{"compound": "intermetallic AlLaZnIn2", "space_group": "I-4m2", "method": "r²SCAN", "resistivity times mean free path, ρλ (along c) [10⁻¹⁶ Ω m²]": 36.52}
{"compound": "Ag5Se (silver selenide)", "space_group": "P-62m", "method": "GGA-PBEsol", "resistivity times mean free path, ρλ (along c) [10⁻¹⁶ Ω m²]": 16.35}
{"compound": "La2GaSi2Ge", "space_group": "P-6m2", "system": "on the lattice of La2GaAl2Ge", "method": "GGA-PBEsol", "resistivity times mean free path, ρλ (along c) [10⁻¹⁶ Ω m²]": 19.52}
{"compound": "intermetallic Ba2Al3Ag", "space_group": "R-3m", "method": "r²SCAN", "resistivity times mean free path, ρλ (along c) [10⁻¹⁶ Ω m²]": 15.31}
{"compound": "MgAlB4 (magnesium aluminum boride)", "space_group": "P6/mmm", "system": "1 + 1 superlattice", "method": "GGA-PBEsol", "resistivity times mean free path, ρλ (along c) [10⁻¹⁶ Ω m²]": 16.61}
{"compound": "intermetallic ZnScZr2", "space_group": "P4mm", "method": "GGA-PBEsol", "remark": "doubtful: two programs disagree under PBEsol", "resistivity times mean free path, ρλ (along c) [10⁻¹⁶ Ω m²]": 42.84}
{"compound": "Mg2LaPtGa", "space_group": "I4mm", "method": "GGA-PBEsol", "resistivity times mean free path, ρλ (along c) [10⁻¹⁶ Ω m²]": 18.88}
{"compound": "intermetallic RuZn2", "space_group": "P4/mmm", "method": "GGA-PBEsol", "resistivity times mean free path, ρλ (along c) [10⁻¹⁶ Ω m²]": 11.96, "Poisson's ratio (Hill average)": 0.335, "longitudinal speed of sound in a polycrystal [km/s]": 4.943, "transverse speed of sound in a polycrystal [km/s]": 2.460, "elastic Debye temperature [K]": 321.8}
{"compound": "PdCu5", "space_group": "P-62m", "method": "r²SCAN", "resistivity times mean free path, ρλ (along c) [10⁻¹⁶ Ω m²]": 9.546}
{"compound": "TaAl4", "space_group": "R-3m", "method": "r²SCAN", "resistivity times mean free path, ρλ (along c) [10⁻¹⁶ Ω m²]": 21.85}
{"compound": "intermetallic AgSn2", "space_group": "R-3m", "method": "r2SCAN+rVV10", "resistivity times mean free path, ρλ (along c) [10⁻¹⁶ Ω m²]": 11.53}
{"compound": "HfZr3Pd2", "space_group": "P4mm", "method": "r²SCAN", "resistivity times mean free path, ρλ (along c) [10⁻¹⁶ Ω m²]": 15.15}
{"compound": "intermetallic V3W2Al", "space_group": "P4/mmm", "method": "r²SCAN", "resistivity times mean free path, ρλ (along c) [10⁻¹⁶ Ω m²]": 22.67}
{"compound": "Ca2RhN2 (calcium rhodium nitride)", "space_group": "I4/mmm", "method": "r²SCAN", "resistivity times mean free path, ρλ (along c) [10⁻¹⁶ Ω m²]": 11.91}
{"compound": "intermetallic Ti2ZnGa3", "space_group": "R-3m", "system": "on the lattice of Zr2ZnGa3", "method": "r²SCAN", "resistivity times mean free path, ρλ (along c) [10⁻¹⁶ Ω m²]": 23.09}
{"compound": "intermetallic WIrCu", "space_group": "P4/nmm", "system": "on the lattice of RuIrCu", "method": "r²SCAN", "resistivity times mean free path, ρλ (along c) [10⁻¹⁶ Ω m²]": 15.18}
{"compound": "Y2S (yttrium sulfide)", "space_group": "P6_3mc", "method": "r²SCAN", "resistivity times mean free path, ρλ (along c) [10⁻¹⁶ Ω m²]": 23.79}
{"compound": "intermetallic Y2Ag3", "space_group": "I4/mmm", "system": "on the lattice of Sc2Ag3", "method": "r²SCAN", "resistivity times mean free path, ρλ (along c) [10⁻¹⁶ Ω m²]": 14.30}
{"compound": "intermetallic W2RuPt", "space_group": "P4/mmm", "method": "SOGGA", "resistivity times mean free path, ρλ (along c) [10⁻¹⁶ Ω m²]": 9.265}
{"compound": "MoCo2B2 (molybdenum cobalt boride)", "space_group": "I4/mmm", "system": "on the lattice of NbCo2B2", "method": "r²SCAN", "resistivity times mean free path, ρλ (along c) [10⁻¹⁶ Ω m²]": 5.410}
{"compound": "In2AlP3", "space_group": "P-3m1", "system": "-1% biaxial strain in the (0001) plane", "method": "GGA-PBEsol", "resistivity times mean free path, ρλ (along c) [10⁻¹⁶ Ω m²]": 11.49, "energy relative to the unstrained cell [meV/atom]": 1.421, "mean in-plane stress, positive in tension [GPa]": -1.356}
{"compound": "intermetallic SrCa2Au3", "space_group": "P4/mmm", "system": "on the lattice of SrCa2Zn3", "method": "GGA-PBEsol", "resistivity times mean free path, ρλ (along c) [10⁻¹⁶ Ω m²]": 12.39}
{"compound": "Ge4Si", "space_group": "I4/mmm", "method": "GGA-PBEsol", "resistivity times mean free path, ρλ (along c) [10⁻¹⁶ Ω m²]": 6.526}
{"compound": "intermetallic Hf2Nb2Cu", "space_group": "I4/mmm", "method": "r²SCAN", "resistivity times mean free path, ρλ (along c) [10⁻¹⁶ Ω m²]": 20.87}